tetragonal Ir₃PtGa₄ (space group P4/mmm) was studied in MACE-MPA-0 (machine-learned potential), where its bulk modulus equals 233 GPa. Within HISS, melilite-type Ba₂CuGe₂O₇ is found to have a largest spin moment on one atom of 0.814 μB. Within r²SCAN+D3(BJ), orthorhombic Mg₂Rh₃In(100) surface (space group Cmmm) (11.0 Å film) is found to have a calculated band gap of 0.0 eV. Within PBEsol, hexagonal UCoAl(10-10) surface (space group P-62m) (16.7 Å film) (remark: doubtful) is found to have a density of states within about 0.2 eV of the Fermi level of 1.580 states/eV per atom and a largest spin moment on one atom of 1.633 μB. Within PBEsol, a (101) film of Hf3Zn2In (about 12 Å thick ({301} on the underlying tetragonal axes)) is found to have a lattice constant a of 3.008 Å, a lattice constant b of 12.60 Å, a mean distance to the nearest neighbour of 2.843 Å and a height between the outermost atoms of 10.48 Å. A neutral boron self-interstitial in orthorhombic Nb₅B₂As (space group Fmmm) (32-atom cell, from the pure elements) was studied in BEEF-vdW (remark: doubtful: it includes the strain energy of another functional's geometry), where its formation energy equals 2.3 eV. Within PBEsol, monoclinic CaMgCu(110) surface (space group P2₁/c) (8.3 Å film) is found to have a work function of 3.0 eV. Within r²SCAN+SOC, the (001) surface of Cs2HgBr (space group Cmcm) (5.2 Å film) is found to have an ionization energy of 1.8 eV. Within HISS, orthorhombic SrZn₃(100) surface (space group Pmmn) (4.3 Å film) (remark: doubtful) is found to have a density of states within about 0.2 eV of the Fermi level of 0.529 states/eV per atom. Within PBEsol, cubic Fe₁₂PdPt₃ (space group Im-3m) is found to have a magnetic moment of 2.0 μB per atom. cubic Co₁₆Al₁₅W (space group Fm-3m) was studied in PBEsol+DMFT, where its largest lasting moment of a d shell in the paramagnet equals 0.249 μB and its largest instantaneous moment of a d shell equals 1.357 μB. Within r²SCAN+D3(BJ), a neutral gold vacancy in monoclinic La₃Rh₇Au₂ (space group C2/m) (36-atom cell) is found to have a density of states within about 0.4 eV of the Fermi level of 0.753 states/eV per atom.